{"compound": "NNi2Si2Sr(100)", "space_group": "I4/mmm, #139", "system": "9.5-Å-thick slab", "method": "vdW-DF-cx", "electron work function [eV]": 3.66}
{"compound": "Fe2PtNi", "space_group": "I4/mmm", "system": "(100) surface, 3.6 Å film", "method": "BEEF-vdW", "remark": "doubtful: it includes the strain energy of another functional's geometry", "γ_surf [J/m2]": 2.12}
{"compound": "V2PdAgS4", "space_group": "P-3m1", "system": "neutral Pd-on-S antisite (next to 1 Ag and 3 V), 32-atom cell, from the pure elements", "method": "PBEsol", "formation enthalpy [eV]": 3.34}
{"compound": "IrCo3Te8", "space_group": "C2/m", "method": "HSE06", "theoretical band gap [eV]": 0.00}
{"compound": "stannite CuInS4Zn2", "space_group": "I-42m, #121", "method": "HSE06", "length of lattice vector a [Å]": 5.486, "lattice constant c [Å]": 11.02}
{"compound": "Zr4Ag", "space_group": "I4/mmm", "method": "r²SCAN", "DOS within ~0.4 eV of EF [states/eV per atom]": 0.953}
{"compound": "zirconium(IV) sulfide", "space_group": "R-3m, #166", "method": "HSE06+D3", "theoretical Eg (direct) [eV]": 2.575, "reciprocal of the direction-averaged inverse hole effective mass [m0]": 0.833}
{"compound": "NaIn2GaF6", "space_group": "Fm-3m", "system": "neutral Li interstitial, 40-atom cell", "method": "LDA", "theoretical max. energy gap near EF [eV]": 2.916, "theoretical highest occupied to lowest unoccupied eigenvalue gap [eV]": 0.000}
{"compound": "A15 Ti3Ir", "space_group": "Pm-3n", "system": "Mg substituting for Ir, 1 in 8", "method": "r²SCAN", "DOS within ~0.4 eV of EF [states/eV per atom]": 1.266}
{"compound": "MgP3Rh4Y2", "space_group": "C222, #21", "system": "Sb_P (8-fold site), 1 out of 9", "method": "vdW-DF2", "DOS within ~0.4 eV of EF [states/eV per atom]": 0.482}
{"compound": "Co4FeHf2Ni2", "space_group": "C2, #5", "method": "PBEsol", "DOS within ~0.4 eV of EF [states/eV per atom]": 1.279, "spin polarisation in the vicinity of the Fermi level [%]": -34.27, "maximum atom-resolved spin moment [μ_B]": 1.794, "mixing energy relative to Hf2FeCo6 and Hf2FeNi6 in the C2/m structure [meV atom⁻¹]": -3.408}
{"compound": "V4MnAl", "space_group": "P4/mmm", "method": "r²SCAN", "DOS within ~0.2 eV of EF [states/eV per atom]": 1.049}